Formula; Case; Theory; Remark; Result
Re on Ta's site in amorphous Ta4N; mean over sites; PBEsol on r2SCAN geometries; "not checked against measurements; a learned potential made the glass"; substitution energy (against bulk Re and bulk Ta) 0.36 eV
P substituted at the Ru position in non-crystalline Ru50Zr50; site-averaged; DFT (r2SCAN); "not checked against measurements; a learned potential made the glass"; substitution energy (against bulk P and bulk Ru) -1.59 eV
substitutional Zr impurity at a lattice site 1.2 Å beneath the (110) surface of Cu; -; rev-vdW-DF2; this method missed its lab check on pure metals; "substitution energy (Zr taken from solid Zr, Cu returned to solid Cu) 0.10 eV; segregation energy (from the like site 3.7 Å deep, negative if this site is favored) -0.34 eV"
indium replacing one molybdenum atom 2.3 Å below the tetragonal MoSi2(110) surface terminated by molybdenum and silicon; -; RPBE on rescaled rev-vdW-DF2 geometries; the same calculation in rev-vdW-DF2 missed its lab check on pure metals; "substitution energy (In taken from gaseous InH3 minus 3/2 H2, Mo returned to solid Mo) 2.73 eV; segregation energy (from the like site 4.6 Å deep, negative if this site is favored) -0.68 eV"
B substituted at the Ta position in non-crystalline Ta50N32O18; site-averaged; RPBE on r2SCAN geometries; "not checked against measurements; a learned potential made the glass"; substitution energy (against bulk B and bulk Ta) 1.02 eV
Si-terminated C49-TiSi2(021) with Ni in place of one Si atom 5.4 Å below the surface; a shortest, c intermediate, b longest axis; BEEF-vdW on rescaled rev-vdW-DF2 geometries; "the same calculation in rev-vdW-DF2 missed its lab check on pure metals; the real surface would probably be partly covered by its own adatoms; not fully relaxed"; substitution energy (Ni taken from ferromagnetic solid Ni, Si returned to solid Si) 0.52 eV
In on Ta's site in amorphous Ta39Al14N47; mean over sites; RPBE on r2SCAN geometries; "not checked against measurements; a learned potential made the glass"; substitution energy (against bulk In and bulk Ta) 2.83 eV
In substituted at the Zr position in non-crystalline Ru50Zr50; site-averaged; PBEsol on r2SCAN geometries; "not checked against measurements; a learned potential made the glass; only 1 site gave a value"; substitution energy (against bulk In and bulk Zr) 0.85 eV
Hf_Ta defect at a depth of 3.3 Å in N-terminated ε-TaN(10-11); -; r2SCAN+rVV10 on rescaled rev-vdW-DF2 geometries; the same calculation in rev-vdW-DF2 missed its lab check on pure metals; substitution energy (Hf taken from solid Hf, Ta returned to solid Ta) -0.70 eV
Al-terminated Al3Ti(110) with one Ti atom 1.3 Å below the surface replaced by Rh; -; rev-vdW-DF2; this method missed its lab check on pure metals; "substitution energy (Rh taken from solid Rh, Ti returned to solid Ti) -0.37 eV; segregation energy (from the like site 4.0 Å deep, negative if this site is favored) 0.10 eV"
Sc in place of one Si atom 1.9 Å below the Co/Si-terminated CoSi2(110) surface; -; BEEF-vdW on rescaled rev-vdW-DF2 geometries; the same calculation in rev-vdW-DF2 missed its lab check on pure metals; "substitution energy (Sc taken from solid Sc, Si returned to solid Si) 0.22 eV; segregation energy (from the like site 3.8 Å deep, negative if this site is favored) 0.00 eV"
V substituted at the Ti position in non-crystalline TiB2; site-averaged; PBEsol on r2SCAN geometries; "not checked against measurements; a learned potential made the glass"; substitution energy (against bulk V and bulk Ti) 0.53 eV